{"compound": "MgNbCo2", "space_group": "P4/mmm", "method": "DFT (PBEsol)", "lowest optical phonon at the zone centre (negative if imaginary) [cm⁻¹]": 158.7}